{"compound": "Hf4GaSnN2 (11-20)", "space_group": "P-6m2", "system": "8.0 Å thick", "method": "DFT-HSE06", "DOS near EF (about ±0.2 eV) [states/eV per atom]": 0.281}
{"compound": "Pt2Sn3", "space_group": "P6_3/mmc", "system": "Ni(Sn) center (10-fold site), 5.56% Ni doping", "method": "HSE12s", "DOS near EF (about ±0.4 eV) [states/eV per atom]": 0.294}